Calculated properties

DFT (LDA) gives a (1 1 0)-oriented surface of chalcopyrite copper indium sulfide (film thickness 3.9 Å) an IP of 5.48 eV. Measurements on CuInS2 (I-42d) find an ionisation energy of 5.05 eV.